DFT results

According to RPBE, a (001)-oriented ScCoSi surface in P4/nmm, #129 (remark: on (001), next to Sc) has a DFT-RPBE N$_2$ dissociation barrier starting from the gas-phase molecule of 0.32 eV. At the RPBE level, a (001)-oriented BaCaZn surface in P4/nmm, #129 (remark: on (001), next to Ba, Ca and Zn) shows a DFT-RPBE N$_2$ dissociation barrier starting from the gas-phase molecule of 0.74 eV, a RPBE activation energy for N$_2$* dissociation of 1.14 eV, a RPBE energy of the N$_2$ dissociation transition state relative to the gas-phase molecule and clean surface of 0.74 eV and a dissociative chemisorption energy of N$_2$ with fragments on neighbouring sites at the RPBE level of -0.66 eV. According to RPBE, a (210)-oriented LuRuAl surface in Pnma, #62 (remark: on (210), next to Lu and Ru) has a DFT-RPBE N$_2$ dissociation barrier starting from the gas-phase molecule of 1.00 eV, a RPBE activation energy for N$_2$* dissociation of 1.63 eV and a RPBE energy of the N$_2$ dissociation transition state relative to the gas-phase molecule and clean surface of 1 eV. At the RPBE level, a (010)-oriented LaTh$_2$GeSi$_4$ surface in Amm2, #38 (remark: on the LaGe side of (010), next to Ge, La and Th) shows a DFT-RPBE N$_2$ dissociation barrier starting from the gas-phase molecule of 0.88 eV, a RPBE activation energy for N$_2$* dissociation of 1.18 eV, a RPBE energy of the N$_2$ dissociation transition state relative to the gas-phase molecule and clean surface of 0.88 eV and a dissociative chemisorption energy of N$_2$ with fragments on neighbouring sites at the RPBE level of -0.07 eV. According to RPBE, the (001) surface of UHf3C4 in P4/nmm (remark: on (001), next to C and U) has a DFT-RPBE N$_2$ dissociation barrier starting from the gas-phase molecule of 0.28 eV and a dissociative chemisorption energy of N$_2$ with fragments on neighbouring sites at the RPBE level of -2.31 eV. At the RPBE level, the (001) surface of La2GeSi in P21/m (remark: on (001), with the saddle 0.02 eV below the gas) shows a DFT-RPBE N$_2$ dissociation barrier starting from the gas-phase molecule of 0.00 eV. At the RPBE level, a (001)-oriented Ho$_2$Ni$_2$Al surface in Immm, #71 (remark: on (001), nearest to Ni) shows a DFT-RPBE N$_2$ dissociation barrier starting from the gas-phase molecule of 0.55 eV, a RPBE activation energy for N$_2$* dissociation of 0.83 eV and a RPBE energy of the N$_2$ dissociation transition state relative to the gas-phase molecule and clean surface of 0.55 eV. At the RPBE level, a (101)-oriented TiCoSi surface in Pnma, #62 (remark: on (101), next to Co, Si and Ti) shows a DFT-RPBE N$_2$ dissociation barrier starting from the gas-phase molecule of 0.51 eV and a dissociative chemisorption energy of N$_2$ with fragments on neighbouring sites at the RPBE level of -0.28 eV. At the RPBE level, a (010)-oriented Er$_3$Ru$_2$GaGe$_2$ surface in Cmcm, #63 (remark: on (010), nearest to Ga) shows a DFT-RPBE N$_2$ dissociation barrier starting from the gas-phase molecule of 0.11 eV, a RPBE activation energy for N$_2$* dissociation of 0.93 eV and a RPBE energy of the N$_2$ dissociation transition state relative to the gas-phase molecule and clean surface of 0.11 eV. According to RPBE, a (110) slab of Mo$_3$P (trimolybdenum phosphide) in I$\bar{4}$2m, #121 (remark: on (110), next to Mo) has a DFT-RPBE N$_2$ dissociation barrier starting from the gas-phase molecule of 1.65 eV, a RPBE activation energy for N$_2$* dissociation of 2.16 eV, a RPBE energy of the N$_2$ dissociation transition state relative to the gas-phase molecule and clean surface of 1.65 eV and a dissociative chemisorption energy of N$_2$ with fragments on neighbouring sites at the RPBE level of 0.15 eV. According to RPBE, the (110) surface of Sc3Hf3Ru8Bi2 in Pm-3m (remark: on the ScHfRu2 side of (110), nearest to Ru) has a DFT-RPBE N$_2$ dissociation barrier starting from the gas-phase molecule of 0.10 eV. At the RPBE level, a (0001)-oriented Hf$_2$Al$_3$C$_4$ surface in P6$_3$/mmc, #194 (remark: on the Al side of (0001), next to Al and C) shows a DFT-RPBE N$_2$ dissociation barrier starting from the gas-phase molecule of 1.95 eV and a RPBE energy of the N$_2$ dissociation transition state relative to the gas-phase molecule and clean surface of 1.95 eV. At the RPBE level, a (010)-oriented Th$_3$GeSi$_4$ surface in Amm2, #38 (remark: on (010), next to Si and Th) shows a DFT-RPBE N$_2$ dissociation barrier starting from the gas-phase molecule of 0.18 eV, a RPBE activation energy for N$_2$* dissociation of 0.76 eV and a RPBE energy of the N$_2$ dissociation transition state relative to the gas-phase molecule and clean surface of 0.18 eV. At the RPBE level, a (11$\bar{2}$0)-oriented Fe$_2$Co$_2$NiAl$_5$ surface in R$\bar{3}$m, #166 (remark: on (11−20), next to Al and Fe) shows a DFT-RPBE N$_2$ dissociation barrier starting from the gas-phase molecule of 0.85 eV, a RPBE activation energy for N$_2$* dissociation of 1.66 eV and a RPBE energy of the N$_2$ dissociation transition state relative to the gas-phase molecule and clean surface of 0.85 eV. At the RPBE level, a (10$\bar{1}$)-oriented Eu$_3$GaO surface in P2$_1$/m, #11 (remark: on (10−1), with the saddle 0.73 eV below the gas) shows a DFT-RPBE N$_2$ dissociation barrier starting from the gas-phase molecule of 0.00 eV. According to RPBE, a (0001)-oriented La$_5$Bi$_3$ surface in P6$_3$/mcm, #193 (remark: on (0001), with the saddle 2.58 eV below the gas) has a DFT-RPBE N$_2$ dissociation barrier starting from the gas-phase molecule of 0.00 eV.